Simulation summary

crystal, space group, system, method, remark, "average O–In bond length (3 bonds of the defect O, 64-site supercell, single k-point) [Å]"
zinc-blende InP, F-43m, "cadmium–oxygen defect pair (Cd_In–O_P), charge state 0, C_3v symmetry", RPBE at r²SCAN's lattice, the structure may be metastable in r2SCAN, 2.251